formula & space group & system & functional & remark & result \\
\hline
gas-phase reaction Ru(cyclo[CHCHCHCHN])(EtCp) + Si(OH)4 → Ru(OSi(OH)3)(EtCp) + cyclo[CHCHCHCHNH] & - & second reactant: a molecular model of a silanol, in a model with no Si-H; surface modeled: silica & ωB97X-D3(BJ) & - & H-N distance (new bond in the second product) 1.00 Å; H-N Mayer bond order (new bond in the second product) 0.99 \\
In2O3 (Ia-3) with Cl on 4.17% of the O sites (1.9×10²¹ cm⁻³) & - & periodic array of neutral dopants, at the undoped r2SCAN lattice, no spin-orbit coupling & TASK on r2SCAN geometries & the same calculation in HSE06 missed its lab check & calculated change in the band gap (undoped host with as many electrons in jellium) -0.098 eV; rise of the absorption edge (undoped host with as many electrons in jellium) 1.543 eV; optical effective mass (undoped host with as many electrons in jellium) 0.458 m_e; unscreened plasma energy (undoped host with as many electrons in jellium) 2.40 eV \\
amorphous InGaZnO$_4$ cooled from the melt at 3 K/ps & - & O atom (bonded to 3 In and 1 Zn; 2.73 Å from the defect) at an O vacancy holding one H (charge -1; as H on metal; the missing O was bonded to 1 In, 1 Ga and 1 Zn; nearest metals In at 1.7 Å, Ga at 1.8 Å, Zn at 2.1 Å, Zn at 2.8 Å and Ga at 3.1 Å) & r2SCAN & such values missed their lab check; a learned potential made the glass; metals trap two of the electrons, and in HSE06 such forms are almost never as stable as charge +1 & quadrupole coupling C_Q of ¹⁷O 1.94 MHz; field-gradient asymmetry η 0.55 \\
copper & Fm$\bar{3}$m & S at an interstitial site, in 1 bar H$_2$S + 1 bar H$_2$, provided no compound precipitates & RPBE on rescaled r2SCAN geometries & not checked against measurements & log10 of the solubility in S atoms per host atom (100 °C) -39.8; log10 of the solubility in S atoms per host atom (400 °C) -23.2; log10 of the solubility in S atoms per host atom (800 °C) -15.3 \\
a-SiN:H with 20 at.% H (Si$_{44}$N$_{62}$H$_{26}$ model) & - & reaction Si-H + H2 → Si-H + H2 of one molecule with one Si-H bond, at one 1.49 Å bond picked for a low transition state, with the attacked Si bonded to 1 H and 3 N, and the leaving H to 1 Si, in the product & r2SCAN+rVV10 & the glass is a bond-switching model & Bader charge of the attacked Si 3.00 e; Bader charge of the molecule's attacking H -0.69 e \\
a single Cu adatom on Mo(110) with Sn in a quarter of its top layer & - & - & r2SCAN+rVV10 & the added element's arrangement is assumed & distance to the nearest Mo atom (at its lowest site) 2.54 Å; height above the clean surface's outermost atom (at its lowest site) 1.28 Å; Bader charge (at its lowest site) -0.24 e; magnitude of its Hirshfeld spin moment (at its lowest site) 0.00 μB \\
aqueous cleavage of the Si-N bond of Si(OH)3-NH2 (a cluster model of silicon nitride) by acetic acid & - & associative pathway, 3 additional explicit waters, etchant concentration 1 mol/L & ωB97M-V/SMD//B3LYP-D4 & this method missed its lab check; the change with temperature is unreliable; ωB97M-V's Si-N barriers are far below those from measured etch rates & Gibbs energy barrier at 80 °C (largest rise from the reactants or any minimum reached first) 28.0 kJ/mol; log10 of the Eyring rate per bond in s⁻¹ (80 °C, 1 mol/L of etchant) 8.7 \\
SiH$_3$ adsorbed on the Si-terminated Mo$_5$Si$_3$(110) surface & - & - & rev-vdW-DF2 & this method missed its lab check & formation energy (against SiH4(g) and H2(g)) -1.31 eV \\
formation of surface-bound Al(CH$_3$)$_2$ and acac fragments from Al(acac)(CH$_3$)$_2$ adsorbed on the Al/Ir-terminated (110) facet of IrAl & - & acac: acetylacetonate & harmonic transition-state theory on rev-vdW-DF2 & this method missed its lab check on barriers; a bond is so stretched that an adsorbate may be little more than its pieces; the saddle has no imaginary mode on a rigid slab; the barrier may be far too high, as the path may not begin at the reactant's lowest pose; DFT didn't follow the whole path & log10 of the forward rate constant in s⁻¹ (200 °C) 1.2; log10 of the forward rate constant in s⁻¹ (300 °C) 3.6; log10 of the forward rate constant in s⁻¹ (400 °C) 5.2 \\
ferroelectric orthorhombic hafnia & - & Hf-site Si, charge -1, spin 1/2, about C1 symmetry, nucleus: O with 3 Hf at 2.08 to 2.14 Å, 2.6 Å from the atom with the most spin & HSE06 & the electron may be partly the host's own & isotropic ¹⁷O hyperfine coupling a -49.4 MHz; axial ¹⁷O hyperfine coupling b (A∥ = a + 2b) -5.08 MHz; quadrupole coupling eQVzz/h of ¹⁷O -1.25 MHz; field-gradient asymmetry η 0.54; net spin on the atom (in its Voronoi cell) 0.051 electrons; net s spin on the atom (in its PAW sphere) 0.005 electrons \\
amorphous Al$_2$O$_3$ film surface with an areal OH density of 7.2/nm² & - & reaction OH* + EtOH → OEt* + H2O (EtOH = ethanol), in-plane cell area 1.11 nm², pressure of the gas 10 Pa & transition-state theory on HSE06-D3(BJ)//r2SCAN+rVV10 & r2SCAN+rVV10 missed its lab check on sticking probabilities; one patch of a glass that a learned potential made; the slab has a lower form & Arrhenius activation energy of the reaction from the adsorbed state (250 °C) 0.83 eV; log10 of the rate constant of the reaction from the adsorbed state in s⁻¹ (250 °C) 4.7; log10 of the reverse rate constant in s⁻¹ (250 °C) 10.0; log10 of the reaction probability per collision (250 °C) -3.2 \\
gas-phase dissociation TiF4(NMe3)⁺ (in loosely held pieces) → TiF4 + NMe3⁺ & - & - & ωB97M-V//ωB97X-D3(BJ) & not checked against measurements & dissociation energy at 0 K 0.16 eV \\